Q: What does PBEsol give for the band of the bend of OH bonded to two Hf (the highest in wavenumber of 6 such; one mode per cell) at the reacting site after the step O-H* + TaCl5 → O-TaCl4* + HCl on OH-covered monoclinic HfO2(-111) (2.3 terminal OH nm⁻², 2.3 bridging OH nm⁻²) (A_cell = 1.3 nm²) (remark: not checked against measurements; the product may have lower forms; rough, from few k-points)?
A: The infrared band strength per cell, summed over the two in-plane axes is 110 km/mol.